We ran PET-OMat-S (machine-learned potential) on LiAg6Cd intermetallic [No. 123] (remark: without LO-TO splitting) and found that its highest Γ-point phonon frequency is 294 cm-1.